Computed values

| Formula | Symmetry | Functional | Result |
|---|---|---|---|
| CaFeSi4O10 | P4/ncc | r²SCAN+U | splitting between the top valence band and the next same-spin band 0.00 eV; absolute VBM↑–VBM↓ separation 0.31 eV |
| triclinic C22H12MnO8 | P-1 | r²SCAN+rVV10 | net spin moment 0.00 Bohr magnetons per atom |
| triclinic LiPbP3O9 | P-1 | r2SCAN | convex hull distance ΔE_hull 1 meV per atom; cohesive energy per atom 5.15 eV per atom; calculated density 4.21 g/cc; heat of formation with spin-orbit effects included -2.256 eV per atom |
| tetragonal In2Se2S | I41md | r²SCAN+rVV10 | V_zz(S) -14.5 ×10²¹ V/m²; asymmetry parameter η of the S EFG tensor 0.46; size of the S NMR quadrupolar coupling C_Q 24.4 MHz; highest NQR transition frequency for S 12.6 MHz |
| tetragonal MgTiCuIn | P4mm | r2SCAN | reflectivity at 450 nm 56 %; reflectivity at 550 nm 53 %; reflectivity at 633 nm 56 %; reflectivity at 650 nm 55 % |
| orthorhombic Ca2NiRuSn4 | Amm2 | r2SCAN | mean Bader atomic volume of calcium 14.1 Å3; mean Bader atomic volume of nickel 17.6 Å3; mean Bader atomic volume of ruthenium 23.1 Å3; mean Bader atomic volume of tin 26.4 Å3 |
| BiInSe3 | R3m | r²SCAN+rVV10 | B/G 2.34; P-wave velocity V_P 2.82 km s⁻¹; shear sound velocity 1.47 km s⁻¹; Debye sound velocity v_D 1.65 km s⁻¹; θ_D 163 K; minimal lattice thermal conductivity (k_min) 0.35 W/mK |
| monoclinic niobium tetrachloride | C2/m | r²SCAN+rVV10 | electron effective mass along a direction 17° from the reciprocal axis c* 1.9 mₑ; m_e* along b 2.6 mₑ; effective mass m_n* for electrons 17° away from the a axis 6.0 mₑ |